Calculated properties

crystal & space group & case & functional & remark & result \\
\hline
Si$_{3}$N$_{4}$/GaN(1$\bar{1}$00) & - & N atom (bonded to 3 Si at 1.74 to 1.82 Å; 4.8 Å into the amorphous Si3N4 from the interface) in a stack & HSE06 ΔSCF & atoms' shifts narrowly missed their lab check; one small model of the interface; includes this model's interface dipole & core-level N 1s binding-energy shift (relative to the mean line inside the GaN) -0.19 eV \\
OH⁻-induced Si–Si cleavage of Si(OH)$_{3}$-SiH$_{3}$ in water (cluster model for Si) & - & no further explicit waters, etchant at 1 mol/L, associative path & ωB97M-V/SMD//B3LYP-D4 & this method missed its lab check; the change with temperature is unreliable; with so few waters the separated reactants lie too high, so the etchant seems too reactive & Gibbs energy barrier at 80 °C (largest rise from the reactants or any minimum reached first) 53.9 kJ/mol; log10 of the Eyring rate per bond in s⁻¹ (80 °C, 1 mol/L of etchant) 4.9 \\
gas-phase dissociative ionization e⁻ + NbMe3 → NbMe2⁺ + CH3 + 2 e⁻ & - & - & r2SCAN-D4//ωB97X-D3(BJ) & not checked against measurements & thermochemical threshold energy at 0 K 9.25 eV \\
the reaction Al(C2H5)2F* → Al(C2H5)F* + C2H5* on IrAl(110) & - & - & non-spin-polarized r2SCAN+rVV10//rev-vdW-DF2 in VASP & the same calculation in rev-vdW-DF2 missed its lab check; these minima needn't be the lowest & forward barrier from the local minimum just before the transition state 0.107 eV; reverse barrier from the local minimum just after the transition state -0.015 eV \\
quartz (O$_{2}$Si) & P3$_{2}$21, no. 154 & oxygen–silicon divacancy (V$_\text{O}$–V$_\text{Si}$), spin magnetic moments of 0 and 1 μB in charge states +2 and +1, respectively, metastable in charge state +2 & HISS & a lower electronic state was found; it has rearranged away from the named sites; one charge is never the lowest (negative U); an unsure charge correction; from an extrapolated curve; such values missed their lab check & relaxation energy (charge +2, from the geometry of charge +1) 4.98 eV \\
SiCl$_{4}$ on freestanding 1L-MoS$_{2}$ & - & molecular adsorption, coverage 0.72 nm⁻² & HSE06-D3//r2SCAN+rVV10 & not checked against measurements & adsorption energy (negative if bound) -0.62 eV \\
solid B3N3H12 (SMILES [BH2-]1[NH2+][BH2-][NH2+][BH2-][NH2+]1) & - & molecular crystal, space group Pbcm, 4 formula units per primitive cell & r2SCAN-D4//rev-vdW-DF2 & the same calculation in rev-vdW-DF2 missed its lab check on differences between like compounds; melting and decomposition are ignored & log10 of the vapor pressure in Pa (25 °C) -4.7; log10 of the vapor pressure in Pa (175 °C) 1.8; log10 of the vapor pressure in Pa (225 °C) 3.0; log10 of the vapor pressure in Pa (275 °C) 4.1; sublimation temperature at a vapor pressure of 1 Torr 461 K \\
Sc,F-codoped monoclinic ZrO$_{2}$ (P21/c) with Sc on 6.25% of cation sites and F on 3.12% of anion sites & - & relaxed lattice parameters and positions (zero stress), one Zr$_{30}$Sc$_{2}$O$_{62}$F$_{2}$ SQS, no configurational averaging & r2SCAN+rVV10 & not checked against measurements & mean optical permittivity 4.80 \\
amorphous In$_{2}$O$_{3}$ (a-In$_{2}$O$_{3}$) & - & O atom (bonded to 4 In at 2.09 to 2.23 Å), quenched sample no. 3, free of defects & HSE06 on r2SCAN geometries & such values missed their lab check; a learned potential made the glass & quadrupole coupling C_Q of ¹⁷O -1.75 MHz \\
a-InGaZnO$_{4}$ with an OH site density of 6.9 sites/nm² & - & reaction Ru(tmm)(CO)3 → Ru(tmm)(CO)2* + CO (Ru(tmm)(CO)3 = tricarbonyl(trimethylenemethane)ruthenium) at a full inhibitor layer of (dimethylamino)trimethylsilane (bound by SiMe3(NMe2) + H* → SiC3H9* + C2H7N; 3.4 per nm²), less one molecule per cell,, 1.16 nm² supercell & rev-vdW-DF2//r2SCAN+rVV10 & not checked against measurements; from a constrained structure, not a true saddle; one patch of a glass that a learned potential made; the slab has a lower form & transition-state energy (relative to the separated reactants) 2.05 eV; activation barrier (from the adsorbed state) 2.52 eV; shift of the transition-state energy by the inhibitor (inhibited less uninhibited surface, each at its best site) 1.12 eV \\
Heusler InNi$_{2}$Sc & - & structure optimized with r2SCAN & hybrid DFT (HSE06) & - & ballistic conductance per area (across the (001) plane) 0.759 ×10¹⁵ S/m²; ballistic conductance per area (across the (110) plane) 0.829 ×10¹⁵ S/m²; ballistic conductance per area (across the (111) plane) 0.884 ×10¹⁵ S/m² \\
zinc atom replacing gallium in a free-standing GaS monolayer & - & - & dielectric-dependent range-separated hybrid r2SCAN & - & most stable charge with Fermi level in mid gap -1 e; highest stable charge 1 e; lowest stable charge -1 e \\